DFT results

Ca2K3SbO6 [No. 12] was studied in diffusion Monte Carlo on cohesion (with LDA's fixed nodes), where its cohesive energy by diffusion Monte Carlo equals 4.44 eV per atom.
BiGaSe3 [P21/m] was studied in GW (G₀W₀@HSE06), where its calculated band gap equals 1.28 eV.
A (301)-oriented surface of MoW4O12 [No. 139] was studied in r²SCAN, where its surface energy equals 0.74 J/m2.
The (11-20) surface of K4MnF6 [R-3c] was studied in r²SCAN+U, where its ionization energy equals 3.84 eV.